DFT results

Compound  System  Functional  Remark  Result
amorphous In-Ga mixed oxide with a molar In-to-Ga ratio of 1:5  Ga atom (bonded to 4 O; to 5 O without the defect; 2.15 Å from the defect) at an O vacancy holding one H (charge +1; as H on metal; the missing O was bonded to 3 Ga; nearest metals Ga at 1.8 Å, Ga at 2.0 Å, Ga at 2.1 Å, Ga at 3.1 Å and Ga at 3.6 Å)  LAK on r2SCAN geometries  such values missed their lab check; a learned potential made the glass  quadrupole coupling C_Q of ⁷¹Ga -20.4 MHz
amorphous Ga-Zn oxide (Ga:Zn = 5:1)  Ga atom (neighbours O at 1.81, 1.83, 1.90 and 1.98 Å; nearest metal Ga at 3.16 Å; 3.32 Å from the defect) at an O vacancy (charge +2; the missing O was bonded to 3 Ga; nearest metals Ga at 1.8 Å, Ga at 2.4 Å, Ga at 2.6 Å, Ga at 2.9 Å and Ga at 3.3 Å)  LAK on r2SCAN geometries  such values missed their lab check; a learned potential made the glass; includes a lasting rearrangement of the glass  quadrupole coupling C_Q of ⁷¹Ga 19.1 MHz; field-gradient asymmetry η 0.82
amorphous In-Ga oxide (In:Ga = 1:2)  Ga atom (bonded to 5 O; 2.64 Å from the defect) at interstitial H (charge +1; as a hydroxyl; nearest metals Ga at 2.6 Å, Ga at 2.6 Å, Ga at 2.7 Å, Ga at 3.1 Å and In at 3.3 Å)  LAK on r2SCAN geometries  such values missed their lab check; a learned potential made the glass; includes a lasting rearrangement of the glass  quadrupole coupling C_Q of ⁷¹Ga -13.2 MHz